| Formula | Symmetry | Theory | Result |
|---|---|---|---|
| YZr4N4 | I4/m | r2SCAN | plasma frequency 4.07 eV; rms band velocity at the Fermi level 5.23 ×10⁵ m/s; bulk resistivity × electron mean free path 16.9 ×10⁻¹⁶ Ω m²; lowest free-carrier plasma energy 3.63 eV; maximum plasma frequency 4.84 eV; best-axis ρλ 13.9 ×10⁻¹⁶ Ω m² |
| SrMnCl6 | C2/c | r2SCAN+U+rVV10 | mean Bader atomic volume of strontium 18.3 Å³; mean Bader atomic volume of manganese 8.3 Å³; mean Bader atomic volume of chlorine 28.0 Å³ |
| tetragonal Na₂Ni(NH₃)₂(NH₂)₄ | No. 87 | r2SCAN+rVV10 | average electron effective mass 0.55 m_e |
| cubic LaAuZn₂ | No. 216 | r2SCAN | mean Bader atomic volume of lanthanum 20.7 Å³; mean Bader atomic volume of gold 26.2 Å³; mean Bader atomic volume of zinc 18.7 Å³ |
| Fe2Ni | P-3m1 | r2SCAN | PDOS(E_F) of iron 3d orbitals per eV per atom of Fe 0.84; PDOS(E_F) of nickel 3d orbitals per eV per atom of Ni 0.90 |
| W2Ru5Ir | Amm2 | r2SCAN | V/N 14 Å^3/atom |
| Ca2Au3Ga | Fmmm | r2SCAN | number of electrons in occupied 5d states per Au atom 9.8; DOS-weighted average of E − E_F over occupied Au 5d states -4.59 eV; number of electrons in occupied 4s states per Ga atom 1.6; DOS-weighted average of E − E_F over occupied Ga 4s states -6.22 eV; number of electrons in occupied 4p states per Ga atom 2.8; DOS-weighted average of E − E_F over occupied Ga 4p states -2.51 eV |
| Ba9La2S12 | C2/m | r2SCAN+rVV10 | S 3p-band center vs. VBM (occupied states) -0.82 eV |